DFT results

DFT-r2SCAN predicts that a substitutional Mg impurity at the Co site (MgCo) in BCo2 (space group I4/mcm) (substitution level 1/16) has a near-Fermi-level density of states (DOS, window half-width ≈ 0.4 eV) of 0.658 states/eV per atom, a spin polarization around the Fermi energy of -60.37 %, a net spin magnetic moment per cell of 18.6 μ_B and a largest local magnetic moment (spin contribution) of 1.531 μ_B. vdW-DF-cx predicts that NiPdSe2 (space group Pnnm) has a near-Fermi-level density of states (DOS, window half-width ≈ 0.4 eV) of 0.676 states/eV per atom. OFR2 predicts that a neutral Fe vacancy defect (VFe) in Fe3Ir (space group R-3m) (32-atom simulation cell) has a near-Fermi-level density of states (DOS, window half-width ≈ 0.4 eV) of 0.759 states/eV per atom, a spin polarization around the Fermi energy of -14.75 %, a net spin magnetic moment per cell of 69.74 μ_B and a largest local magnetic moment (spin contribution) of 2.896 μ_B. SG4 gives Cu2GaMg3Y3 (space group P-62m) a near-Fermi-level density of states (DOS, window half-width ≈ 0.4 eV) of 0.733 states/eV per atom.